With HSE06 on r2SCAN geometries, we obtain for an O atom (of a hydroxyl; neighbours Ga at 1.99 Å (which has 5 O), Ga at 2.00 Å (4 O), In at 2.44 Å (6 O); H at 0.970 Å; 0.97 Å from the defect) at interstitial H (charge +1; as a hydroxyl; nearest metals Ga at 2.5 Å, Ga at 2.6 Å, In at 2.9 Å, In at 3.3 Å and Zn at 3.5 Å) in a-InGaZnO (In:Ga:Zn = 1:3:2) (remark: such values missed their lab check; a learned potential made the glass) a ¹⁷O quadrupolar coupling constant C_Q of -6.53 MHz and an asymmetry ηQ of the quadrupole coupling tensor of 0.34.
Calculations on an O atom (bonded to 2 In and 1 Ga; 3.69 Å from the defect) at interstitial H (charge +1; as a hydroxyl; nearest metals Zn at 2.4 Å, Zn at 2.4 Å, In at 2.6 Å, Zn at 2.7 Å and In at 2.9 Å) in a-InGaZnO4 (cooling rate 3 K/ps) with LAK on r2SCAN geometries (remark: such values missed their lab check; a learned potential made the glass) yield a ¹⁷O quadrupolar coupling constant C_Q of 3.68 MHz.
Calculations on an O atom (bonded to 3 In and 1 Zn; 3.03 Å from the defect) at an O vacancy holding one H (charge -1; as H on metal; the missing O was bonded to 3 In; nearest metals In at 1.8 Å, In at 2.0 Å, In at 2.5 Å, Zn at 2.6 Å and In at 3.6 Å) in amorphous In-Ga-Zn oxide (In:Ga:Zn = 3:1:1) with LAK on r2SCAN geometries (remark: such values missed their lab check; a learned potential made the glass; metals trap two of the electrons, and in HSE06 such forms are almost never as stable as charge +1) yield a ¹⁷O quadrupolar coupling constant C_Q of 1.98 MHz.
Calculations on an O atom (of a hydroxyl; neighbours Zn at 2.02 Å (which has 4 O), In at 2.30 Å (5 O), In at 2.55 Å (6 O); H at 0.975 Å; 0.97 Å from the defect) at interstitial H (charge -1; as a hydroxyl; nearest metals Zn at 2.6 Å, In at 2.6 Å, Zn at 3.0 Å, In at 3.0 Å and In at 3.2 Å) in amorphous In-Ga-Zn oxide (In:Ga:Zn = 5:1:3) with DFT-r2SCAN (remark: such values missed their lab check; a learned potential made the glass; it may ionize in a larger cell; metals trap two of the electrons, and in HSE06 such forms are almost never as stable as charge +1; includes a lasting rearrangement of the glass) yield a ¹⁷O quadrupolar coupling constant C_Q of -5.77 MHz and an asymmetry ηQ of the quadrupole coupling tensor of 0.38.
With HSE06 on r2SCAN geometries, we obtain for an O atom (bonded to 2 In and 2 Zn; 2.94 Å from the defect) at an O vacancy holding one H (charge +1; as H on metal; the missing O was bonded to 3 In and 1 Zn; nearest metals Zn at 1.9 Å, In at 2.2 Å, In at 2.6 Å, In at 2.7 Å and Zn at 2.7 Å) in amorphous indium-zinc oxide (1:1 In:Zn) (remark: such values missed their lab check; a learned potential made the glass; the sign means little, as η is near 1) a ¹⁷O quadrupolar coupling constant C_Q of -1.69 MHz.
Calculations on an O atom (bonded to 2 In, 1 Ga and 1 Zn at 1.86 to 2.20 Å) in a-InGaZnO (In:Ga:Zn = 2:1:2) (defect-free, quenched sample 2) with r2SCAN with semicore states (remark: such values missed their lab check; a learned potential made the glass) yield a ¹⁷O quadrupolar coupling constant C_Q of -2.42 MHz.
Calculations on an O atom (bonded to 3 Zn; to 1 In and 3 Zn without the defect; 3.46 Å from the defect) at interstitial H (charge +1; as a hydroxyl; nearest metals Zn at 2.3 Å, Zn at 2.4 Å, Zn at 2.4 Å, In at 2.5 Å and Zn at 2.6 Å) in a-InGaZnO (In:Ga:Zn = 1:1:4) with HSE06 on r2SCAN geometries (remark: such values missed their lab check; a learned potential made the glass; includes a lasting rearrangement of the glass) yield a ¹⁷O quadrupolar coupling constant C_Q of 3.34 MHz.
Calculations on an O atom (bonded to 3 In; 3.65 Å from the defect) at interstitial H (charge -1; as a hydroxyl; nearest metals In at 2.6 Å, In at 2.7 Å, In at 2.8 Å, In at 2.9 Å and In at 2.9 Å) in amorphous indium-zinc oxide (5:1 In:Zn) with DFT-r2SCAN (remark: such values missed their lab check; a learned potential made the glass; it may ionize in a larger cell; metals trap two of the electrons, and in HSE06 such forms are almost never as stable as charge +1; includes a lasting rearrangement of the glass) yield a ¹⁷O quadrupolar coupling constant C_Q of 6.15 MHz and an asymmetry ηQ of the quadrupole coupling tensor of 0.52.
With LAK on r2SCAN geometries, we obtain for an O atom (bonded to 2 Ga and 1 Zn; 2.48 Å from the defect) at an O vacancy (charge +2; the missing O was bonded to 3 Ga; nearest metals Ga at 2.0 Å, Ga at 2.1 Å, Ga at 2.2 Å, Zn at 2.7 Å and Zn at 3.1 Å) in a-InGaZnO (In:Ga:Zn = 1:2:1) (remark: such values missed their lab check; a learned potential made the glass) a ¹⁷O quadrupolar coupling constant C_Q of 4.66 MHz.
Calculations on an O atom (bonded to 3 Ga at 1.82 to 1.91 Å) in amorphous Ga2O3 (defect-free, quenched sample 4) with HSE06 on r2SCAN geometries (remark: such values missed their lab check; a learned potential made the glass) yield a ¹⁷O quadrupolar coupling constant C_Q of 6.85 MHz.
With DFT-r2SCAN, we obtain for an O atom (bonded to 4 In; 2.54 Å from the defect) (the higher in coupling of 2 such) at interstitial H (charge -1; as H on metal; nearest metals In at 1.7 Å, In at 2.1 Å, In at 3.1 Å, Ga at 3.2 Å and Ga at 3.4 Å) in a-InGaZnO (In:Ga:Zn = 4:1:1) (remark: such values missed their lab check; a learned potential made the glass; usually not the lowest form at this charge) a ¹⁷O quadrupolar coupling constant C_Q of 3.34 MHz and an asymmetry ηQ of the quadrupole coupling tensor of 0.35.
Calculations on an O atom (bonded to 2 In and 1 Zn; 3.60 Å from the defect) at an O vacancy (charge +2; the missing O was bonded to 3 In and 1 Zn; nearest metals In at 2.1 Å, In at 2.2 Å, Zn at 2.3 Å, In at 2.7 Å and Zn at 3.2 Å) in amorphous indium-zinc oxide (2:1 In:Zn) with HSE06 on r2SCAN geometries (remark: such values missed their lab check; a learned potential made the glass; includes a lasting rearrangement of the glass; the sign means little, as η is near 1) yield a ¹⁷O quadrupolar coupling constant C_Q of -5.15 MHz.